Computed values

| Crystal | Space group | Case | Method | Remark | Surface energy [J/m^2] |
|---|---|---|---|---|---|
| ReSi₃P₃ (11-20) surface | R3m, #160 | - | r²SCAN | - | 1.16 |
| HfNiAl (001) surface | Imma, #74 | spin-paired calculation | r²SCAN | - | 2.37 |
| Nb₄Pt₄In₃Ga (100) surface | P-43m, #215 | - | GGA-PBEsol | may be polar | 2.13 |
| Ca9Lu2O12 | C2/m | (10-1) surface | r²SCAN | - | 0.86 |
| LuCoGa (211) surface | Pnma, #62 | - | r²SCAN | - | 1.53 |
| LiSn₂O₃(OH)₃ (010) surface | Cm, #8 | - | r2SCAN+rVV10 | - | 1.82 |
| Ba₆Ti₃Te₂O₁₈ (101) surface | Immm, #71 | - | r²SCAN | - | 0.78 |
| Ra₉Sn₄O₁₇ (110) surface | I-4, #82 | another termination | r²SCAN | - | 0.68 |
| Ti₈N₅ (201) surface | P-4m2, #115 | - | r²SCAN | - | 2.22 |
| PtSi₂ (331) surface | Fm-3m, #225 | - | r²SCAN | - | 0.95 |
| Pt₂B (111) surface | Pnnm, #58 | - | r²SCAN | - | 1.65 |
| alpha-SrAl₂O₄ (100) surface | - | - | r²SCAN | - | 1.31 |
| TiFeNi4Al2 | P4/mmm | (100) surface | r²SCAN | - | 1.91 |
| Pt₂ZrAl (21-30) surface | P6₃/mmc, #194 | - | GGA-PBEsol | - | 2.16 |
| CaLa₂SnO₆ (112) surface | P2₁/c, #14 | - | r2SCAN+rVV10 | - | 1.31 |
| Sr₄ON₂ (10-1) surface | P2/m, #10 | - | r²SCAN | - | 0.47 |
| Li₄Zn₂GaNbS₈ (101) surface | P-42m, #111 | - | r²SCAN | perhaps lowered by a distortion | 0.44 |
| Sm₂O₃ (01-12) surface | P-3m1, #164 | - | r²SCAN | - | 1.12 |
| Mg2CdAs2 | Pmma | (210) surface | r²SCAN | may be polar | 0.72 |
| SrRh₂P₄ (321) surface | I4/mmm, #139 | - | r²SCAN | - | 0.80 |
| SnGeTeS (11-20) surface | R3m, #160 | - | r2SCAN+rVV10 | - | 0.43 |
| Zr₁₂O₂₃ (010) surface | P1, #1 | - | r²SCAN | may be polar | 1.41 |
| Mn₂Os₃Si (010) surface | Cmcm, #63 | - | r²SCAN | - | 2.49 |
| TlScO₂ (10-11) surface | R-3m, #166 | - | r2SCAN+rVV10 | - | 0.73 |